Calculated properties

Task: estimate the RPBE result for Ag at the Σ19 (116)[1-10] symmetric tilt grain boundary in bcc Mo (1.63 solute atoms per nm²) (remark: the same calculation in r2SCAN missed its lab check).
Answer: segregation energy from its most stable site in bulk Mo (negative if bound) (most stable site) -1.29 eV